BeCl$_{5}$Rb$_{3}$ [I4/mcm] by HSE -> calculated E$_{g}$ (direct) 6.72 eV, calculated energy gap including spin-orbit interaction 6.61 eV